When Al4BSb5 in Imm2 is calculated with PET-MAD-S 1.6+D3(BJ) (machine-learned potential), the lowest optical phonon at the zone centre (negative if imaginary) is 53.75 cm⁻¹.
When Ta2WMo3 in Amm2 is calculated with EAM (force field), the lowest optical phonon at the zone centre (negative if imaginary) is 93.21 cm⁻¹.
When MgCdZnO3 in Imm2 is calculated with PBEsol, the lowest optical phonon at the zone centre (negative if imaginary) is 79.68 cm⁻¹.
We ran PET-OMat-S (machine-learned potential) on Mn3Ni6InGa2 in P-3m1 and found that its lowest optical phonon at the zone centre (negative if imaginary) is 60.81 cm⁻¹.
When ScTaO4 in C2/m is calculated with MACE-MPA-0 (machine-learned potential), the lowest optical phonon at the zone centre (negative if imaginary) is 65.06 cm⁻¹.
When ordered NiGe0.5Si0.5 in P21 is calculated with PET-OMat-S (machine-learned potential), the lowest optical phonon at the zone centre (negative if imaginary) is 88.75 cm⁻¹.
We ran PET-OMat-S (machine-learned potential) on Fe3Co2 in Fmmm and found that its lowest optical phonon at the zone centre (negative if imaginary) is 84.76 cm⁻¹.
When ordered In0.6Ga0.4P in I-4m2 is calculated with PBE, the lowest optical phonon at the zone centre (negative if imaginary) is 50.66 cm⁻¹.
When Zr2Hf2CN3 in P-3m1 is calculated with PBEsol, the lowest optical phonon at the zone centre (negative if imaginary) is 101.2 cm⁻¹.
When GaIn2PAs2 in P3m1 is calculated with SevenNet-0 (machine-learned potential), the lowest optical phonon at the zone centre (negative if imaginary) is 41.24 cm⁻¹.
We ran PET-MAD-S 1.6 (machine-learned potential) on Ta3NbC4 in P4/mmm and found that its lowest optical phonon at the zone centre (negative if imaginary) is 10.78 cm⁻¹.
When HgZnSeTe in R3m is calculated with Stillinger-Weber (force field), the lowest optical phonon at the zone centre (negative if imaginary) is 57.67 cm⁻¹.
When Mg2Li3 in C2/m is calculated with MACE-MPA-0 (machine-learned potential), the lowest optical phonon at the zone centre (negative if imaginary) is 114.9 cm⁻¹.
When BiSbTe3 in P2/m is calculated with PET-MAD-S 1.6+D3(BJ) (machine-learned potential), the lowest optical phonon at the zone centre (negative if imaginary) is 39.15 cm⁻¹.
When NiFeSi2 in P21 is calculated with PBE, the lowest optical phonon at the zone centre (negative if imaginary) is 164.3 cm⁻¹.
When Mo3Nb2 in C2/m is calculated with PET-MAD-S 1.6 (machine-learned potential), the lowest optical phonon at the zone centre (negative if imaginary) is 124.3 cm⁻¹.
We ran PET-OMAD-S (machine-learned potential) on RbLaCl4 in R-3m and found that its lowest optical phonon at the zone centre (negative if imaginary) is 74.77 cm⁻¹.
When ordered In0.8Ga0.2P0.2As0.8 in I-4m2 is calculated with PBEsol, the lowest optical phonon at the zone centre (negative if imaginary) is 40.20 cm⁻¹.
When GaSc5N6 in C2/m is calculated with PET-MAD-S 1.6+D3(BJ) (machine-learned potential), the lowest optical phonon at the zone centre (negative if imaginary) is 107.8 cm⁻¹.
We ran MACE-MPA-0 (machine-learned potential) on NbMnGe4 in C2/m and found that its lowest optical phonon at the zone centre (negative if imaginary) is 91.25 cm⁻¹.
When CoRuSi4 in C2/m is calculated with PBEsol, the lowest optical phonon at the zone centre (negative if imaginary) is 124.3 cm⁻¹.
We ran LDA on Ge3Si2C in Imm2 and found that its lowest optical phonon at the zone centre (negative if imaginary) is 85.04 cm⁻¹.
When AlGa2P2Sb in P3m1 is calculated with PET-OMat-S (machine-learned potential), the lowest optical phonon at the zone centre (negative if imaginary) is 48.80 cm⁻¹.
When Ta6C5Si in C2/m is calculated with PET-OMAD-S (machine-learned potential), the lowest optical phonon at the zone centre (negative if imaginary) is 32.59 cm⁻¹.
We ran PET-OMat-S (machine-learned potential) on ZnCo in P6/mmm and found that its lowest optical phonon at the zone centre (negative if imaginary) is 47.08 cm⁻¹.
When CoCuSi4 in R-3m is calculated with MACE-MPA-0 (machine-learned potential), the lowest optical phonon at the zone centre (negative if imaginary) is 52.24 cm⁻¹.
We ran PET-OMat-S (machine-learned potential) on InAl4Sb5 in R3m and found that its lowest optical phonon at the zone centre (negative if imaginary) is 29.27 cm⁻¹.
We ran PET-OMat-S (machine-learned potential) on FeCrSb2 in P-3m1 and found that its lowest optical phonon at the zone centre (negative if imaginary) is 134.7 cm⁻¹.
We ran SevenNet-l3i5 (machine-learned potential) on Ni3Pd in P21/m and found that its lowest optical phonon at the zone centre (negative if imaginary) is 101.7 cm⁻¹.
When NiRuSi2 in P21 is calculated with PBE, the lowest optical phonon at the zone centre (negative if imaginary) is 133.6 cm⁻¹.
We ran PET-OMat-S (machine-learned potential) on InSc5N6 in C2/m and found that its lowest optical phonon at the zone centre (negative if imaginary) is 153.2 cm⁻¹.
When BiNbLi2O6 in R-3 is calculated with MACE-MPA-0 (machine-learned potential), the lowest optical phonon at the zone centre (negative if imaginary) is 118.7 cm⁻¹.